DFT results

| crystal | system | method | remark | Franck–Condon (vertical) charge transition level, 0 → -1, above the GaAs valence band edge [eV] | lattice relaxation energy following the vertical 0 → -1 transition [eV] | Franck–Condon (vertical) charge transition level, -1 → 0, above the GaAs valence band edge [eV] | lattice relaxation energy following the vertical -1 → 0 transition [eV] | ΔQ = (Σ m$_i$ ΔR_i²)^½ between charge states 0 and -1 [amu^½ Å] |
|---|---|---|---|---|---|---|---|---|
| V_Ga near the HfO$_2$/GaAs(110) interface | IF 2, lower (110) GaAs face against HfO$_2$, depth 1.1 Å in GaAs, NN: 3 As, 1 O | HSE | one site in one model; the defect moves or rebonds away from this site; this method missed its lab check | 0.47 | 0.39 | -0.15 | 0.22 | 4.5 |